NbVMoRu (P4mm) by DFT-r2SCAN => interband contribution to ε$_{2}$ at 0.5 eV 82, interband contribution to ε$_{2}$ at 0.75 eV 53, interband contribution to ε$_{2}$ at 1 eV 56, interband contribution to ε$_{2}$ at 1.25 eV 81, interband contribution to ε$_{2}$ at 1.5 eV 50, interband contribution to ε$_{2}$ at 2 eV 35
Ni$_{3}$RhTi$_{3}$ (P6$_{3}$/m, no. 176) by DFT-r2SCAN => interband contribution to ε$_{2}$ at 3 eV 24, interband contribution to ε$_{2}$ at 5 eV 10
Al$_{2}$CoTi (Cmcm, no. 63) by DFT-r2SCAN => interband contribution to ε$_{2}$ at 3 eV 15, interband contribution to ε$_{2}$ at 5 eV 7.6
Ir$_{6}$PSc$_{2}$ (Fm$\bar{3}$m, no. 225) by DFT-r2SCAN => interband contribution to ε$_{2}$ at 0.5 eV 77, interband contribution to ε$_{2}$ at 0.75 eV 24, interband contribution to ε$_{2}$ at 1 eV 18, interband contribution to ε$_{2}$ at 1.25 eV 24, interband contribution to ε$_{2}$ at 1.5 eV 26, interband contribution to ε$_{2}$ at 2 eV 34
Al$_{2}$CLa$_{6}$O (Fm$\bar{3}$m, no. 225) by DFT-r2SCAN => interband contribution to ε$_{2}$ at 3 eV 8.3, interband contribution to ε$_{2}$ at 5 eV 5.9
N$_{4}$ScZr$_{5}$ (C2/m, no. 12) by DFT-r2SCAN => interband contribution to ε$_{2}$ at 0.5 eV 38, interband contribution to ε$_{2}$ at 0.75 eV 30, interband contribution to ε$_{2}$ at 1 eV 27, interband contribution to ε$_{2}$ at 1.25 eV 22, interband contribution to ε$_{2}$ at 1.5 eV 21, interband contribution to ε$_{2}$ at 2 eV 16
Pd4Pt (R-3m) by DFT-r2SCAN => interband contribution to ε$_{2}$ at 3 eV 9.4, interband contribution to ε$_{2}$ at 5 eV 4.7
NbPd$_{2}$Pt (Pmmn, no. 59) by DFT-r2SCAN => interband contribution to ε$_{2}$ at 0.5 eV 48, interband contribution to ε$_{2}$ at 0.75 eV 31, interband contribution to ε$_{2}$ at 1 eV 25, interband contribution to ε$_{2}$ at 1.25 eV 31, interband contribution to ε$_{2}$ at 1.5 eV 31, interband contribution to ε$_{2}$ at 2 eV 29
C$_{3}$Sc$_{2}$Ti$_{2}$ (C2/m, no. 12) by DFT-r2SCAN => interband contribution to ε$_{2}$ at 3 eV 10, interband contribution to ε$_{2}$ at 5 eV 8.9
Ba$_{2}$Pd$_{6}$PtSb (C2/m, no. 12) by DFT-r2SCAN => interband contribution to ε$_{2}$ at 3 eV 11, interband contribution to ε$_{2}$ at 5 eV 4.1
AgCu$_{4}$Yb (F$\bar{4}$3m, no. 216) by DFT-r2SCAN => interband contribution to ε$_{2}$ at 0.5 eV 121, interband contribution to ε$_{2}$ at 0.75 eV 46, interband contribution to ε$_{2}$ at 1 eV 29, interband contribution to ε$_{2}$ at 1.25 eV 34, interband contribution to ε$_{2}$ at 1.5 eV 19, interband contribution to ε$_{2}$ at 2 eV 13
AuGaInZr (Pmmm, no. 47) by DFT-r2SCAN => interband contribution to ε$_{2}$ at 0.5 eV 29, interband contribution to ε$_{2}$ at 0.75 eV 28, interband contribution to ε$_{2}$ at 1 eV 26, interband contribution to ε$_{2}$ at 1.25 eV 23, interband contribution to ε$_{2}$ at 1.5 eV 21, interband contribution to ε$_{2}$ at 2 eV 24
LaP$_{4}$Rh$_{6}$ (P$\bar{6}$m2, no. 187) by DFT-r2SCAN => interband contribution to ε$_{2}$ at 0.5 eV 31, interband contribution to ε$_{2}$ at 0.75 eV 26, interband contribution to ε$_{2}$ at 1 eV 23, interband contribution to ε$_{2}$ at 1.25 eV 19, interband contribution to ε$_{2}$ at 1.5 eV 18, interband contribution to ε$_{2}$ at 2 eV 21
ordered Zr$_{0.5}$Ti$_{0.5}$Pd$_{7}$ (P4/mmm, no. 123) by DFT-r2SCAN => interband contribution to ε$_{2}$ at 3 eV 18, interband contribution to ε$_{2}$ at 5 eV 5.8
As$_{2}$CaNi$_{3}$ (C2/m, no. 12) by DFT-r2SCAN => interband contribution to ε$_{2}$ at 0.5 eV 85, interband contribution to ε$_{2}$ at 0.75 eV 51, interband contribution to ε$_{2}$ at 1 eV 29, interband contribution to ε$_{2}$ at 1.25 eV 16, interband contribution to ε$_{2}$ at 1.5 eV 14, interband contribution to ε$_{2}$ at 2 eV 13
Ga$_{5}$MgPt (P4/mmm, no. 123) by DFT-r2SCAN => interband contribution to ε$_{2}$ at 0.5 eV 64, interband contribution to ε$_{2}$ at 0.75 eV 63, interband contribution to ε$_{2}$ at 1 eV 65, interband contribution to ε$_{2}$ at 1.25 eV 56, interband contribution to ε$_{2}$ at 1.5 eV 49, interband contribution to ε$_{2}$ at 2 eV 24
Ca$_{2}$GeIn$_{3}$Ir$_{2}$ (Cm, no. 8) by DFT-r2SCAN => interband contribution to ε$_{2}$ at 3 eV 11, interband contribution to ε$_{2}$ at 5 eV 6.9
SrZrRh2 (P4/mmm) by DFT-r2SCAN => interband contribution to ε$_{2}$ at 0.5 eV 94, interband contribution to ε$_{2}$ at 0.75 eV 46, interband contribution to ε$_{2}$ at 1 eV 32, interband contribution to ε$_{2}$ at 1.25 eV 20, interband contribution to ε$_{2}$ at 1.5 eV 18, interband contribution to ε$_{2}$ at 2 eV 12
C$_{2}$Cr$_{2}$La (I4/mmm, no. 139) by DFT-r2SCAN => interband contribution to ε$_{2}$ at 3 eV 9.9, interband contribution to ε$_{2}$ at 5 eV 9.9
AsLa$_{8}$P$_{3}$Te$_{4}$ (R$\bar{3}$m, no. 166) by r2SCAN+rVV10 => interband contribution to ε$_{2}$ at 0.5 eV 9.7, interband contribution to ε$_{2}$ at 0.75 eV 5.9, interband contribution to ε$_{2}$ at 1 eV 8.2, interband contribution to ε$_{2}$ at 1.25 eV 3.0, interband contribution to ε$_{2}$ at 1.5 eV 1.6, interband contribution to ε$_{2}$ at 2 eV 1.6
SiTaW (Pnma, no. 62) by DFT-r2SCAN => interband contribution to ε$_{2}$ at 0.5 eV 100, interband contribution to ε$_{2}$ at 0.75 eV 59, interband contribution to ε$_{2}$ at 1 eV 39, interband contribution to ε$_{2}$ at 1.25 eV 26, interband contribution to ε$_{2}$ at 1.5 eV 22, interband contribution to ε$_{2}$ at 2 eV 20
CoPdSn$_{4}$ (R$\bar{3}$m, no. 166) by DFT-r2SCAN => interband contribution to ε$_{2}$ at 0.5 eV 35, interband contribution to ε$_{2}$ at 0.75 eV 24, interband contribution to ε$_{2}$ at 1 eV 25, interband contribution to ε$_{2}$ at 1.25 eV 23, interband contribution to ε$_{2}$ at 1.5 eV 22, interband contribution to ε$_{2}$ at 2 eV 22
Ag6CrSiO8 (I41/amd) by DFT-r2SCAN => interband contribution to ε$_{2}$ at 0.5 eV 0.01, interband contribution to ε$_{2}$ at 0.75 eV 0.04, interband contribution to ε$_{2}$ at 1 eV 0.21, interband contribution to ε$_{2}$ at 1.25 eV 0.48, interband contribution to ε$_{2}$ at 1.5 eV 0.94, interband contribution to ε$_{2}$ at 2 eV 2.6
ordered Mg$_{0.75}$Zn$_{0.25}$In$_{3}$ (P4/mmm, no. 123) by DFT-r2SCAN => interband contribution to ε$_{2}$ at 0.5 eV 135, interband contribution to ε$_{2}$ at 0.75 eV 144, interband contribution to ε$_{2}$ at 1 eV 113, interband contribution to ε$_{2}$ at 1.25 eV 55, interband contribution to ε$_{2}$ at 1.5 eV 30, interband contribution to ε$_{2}$ at 2 eV 12